Computed values

According to HSE06 on r2SCAN geometries (VASP), Sc replacing In at the coherent twin interface with (111) twin plane in InP (F-43m) (a rotation twin, charge 0, relative to its site in the bulk) (remark: not checked against measurements) has a relative defect energy ΔE at a hexagonal (h) site 1.3 Å from the fault mid-plane towards the anion-polar face of -0.029 eV and an E_seg (cubic stacking, 2.1 Å from the fault midplane toward the cation face) of -0.023 eV.
At the DD-PBE0 on HSE06 geometries level, a C interstitial (C_{i}) in monoclinic O2Zr (charge +3, spin 1/2, about C1 symmetry, nucleus: Zr with 7 O at 2.03 to 2.25 Å and 1 C at 2.65 Å, 2.65 Å from the atom with the most spin) (remark: this charge is never the stable one; the isotropic part lacks core polarization) shows an axial hyperfine parameter b of ⁹¹Zr (defined by A∥ = a + 2b) of 0.72 MHz.
At the ωB97M-V//ωB97X-D3(BJ) level, the product complex for the gas-phase ligand-exchange reaction SiCl4 + Al(C2H5)3 → SiCl3CH2CH3 + Al(C2H5)2Cl (singlet) (remark: not checked against measurements) shows a ΔH(298 K) relative to separated reactants of -152.0 kJ mol⁻¹.
According to r2SCAN+rVV10//rev-vdW-DF2, the decomposition of chemisorbed or physisorbed AlClF2 to surface-bound AlClF and F on Al/Co-terminated CoAl(110) (remark: this method puts whole depositions too far uphill; the slab's lower magnetic state isn't used) has an energy change of the surface reaction, each species adsorbed on its own of 0.54 eV.
According to r2SCAN+rVV10//rev-vdW-DF2, an adlayer of CN on the Al-terminated (100) surface of RuAl (1.07 nm² cell) (remark: not checked against measurements; the surface itself rearranges; at best metastable in rev-vdW-DF2; may be far too high, as forms that rebuild the surface were set aside) has an adlayer formation energy per adsorbate at 11.2 nm⁻², from CH4(g), NH3(g) and H2(g) of 2.94 eV.
At the DFT-r2SCAN level, an O atom (bonded to 1 In and 3 Zn; to 2 In and 2 Zn without the defect; 2.62 Å from the defect) at an O vacancy (charge +2; the missing O was bonded to 1 In and 3 Zn; nearest metals Zn at 1.8 Å, Zn at 2.4 Å, Zn at 2.5 Å, Zn at 2.9 Å and In at 3.2 Å) in non-crystalline In–Ga–Zn oxide with [In]:[Ga]:[Zn] = 5:1:6 (remark: such values missed their lab check; a learned potential made the glass) shows a ¹⁷O quadrupole coupling C_Q (eQV_zz/h) of -3.38 MHz and a quadrupolar asymmetry parameter ηQ of 0.59.
At the r2SCAN+rVV10 level, a free-standing (110) film of 8 cation layers cut from monoclinic (P21/c) Hf0.5Zr0.5O2 (Hf and Zr in alternate planes, at +3% biaxial strain, bare) (remark: not checked against measurements) shows a normal stress along the film's 5.43 Å in-plane cell edge for bulk material under identical strain (compression negative) of 8.34 GPa, a σyy of the identically strained bulk (in-plane y ⊥ 5.43 Å lattice vector, tensile > 0) of 11.37 GPa, a magnitude of σxy in the identically strained bulk (x along the 5.43 Å cell edge, y in-plane) of 0.28 GPa, a surface stress fxx (x along the 5.43 Å cell edge, tensile > 0) of -1.16 N/m, a surface stress perpendicular to the 5.43 Å cell edge (tensile positive) of 1.09 N/m and an absolute in-plane shear surface stress parallel to the 5.43 Å cell edge of 0.21 N/m.
According to r2SCAN + SOC + a Boltzmann size-effect model, Heusler InMgNi2 (Fm-3m) (averaged over orientations, single crystal with fully diffuse surfaces) (remark: not checked against measurements; its bulk resistivity comes from a calculation that missed its lab check) has a ρ(295 K) of a square wire, w = h = 5 nm of 22.8 μΩ·cm, a ρ(295 K) of a square wire, w = h = 10 nm of 14.9 μΩ·cm, a ρ(295 K) of a square wire, w = h = 20 nm of 10.8 μΩ·cm and a ρ(295 K) of a square wire, w = h = 50 nm of 8.24 μΩ·cm.
At the r2SCAN-D4//PBE0-D3(BJ) level, the gas-phase reaction Sn(tBu)(NMe2)3 → SnH(tBu)(NMe2)2 + MeN=CH2 (remark: not checked against measurements) shows a reaction enthalpy at 298 K of 98.7 kJ mol⁻¹.
According to ωB97M-V//ωB97X-D3(BJ), gaseous SnCl2(NEtMe)⁺ (cation of: dichloro(ethylmethylamido)tin) (remark: the ion is at best metastable) has a 2S+1 (ground state) of 1.
At the B2GP-PLYP-D3(BJ)//ωB97X-D3(BJ) level, the gas-phase dissociative ionization e⁻ + ZrCp2Cl2 → ZrCp2Cl + Cl⁺ + 2 e⁻ (remark: not checked against measurements) shows a thermochemical reaction threshold ΔE(0 K) of 17.35 eV.
At the r2SCAN+rVV10 level, SiHMe3 adsorbed on bare CoSi2(111), ending in a Si-Co-Si trilayer (coverage 0.91 per nm², intact) (remark: at best metastable, as a reacted form is lower in r2SCAN+rVV10) shows a d_min(H_ads-Si_surf) of 1.72 Å, a largest Si-H bond length change, adsorbed minus free molecule of 0.070 Å and a largest Si-C bond length change, adsorbed minus free molecule of -0.016 Å.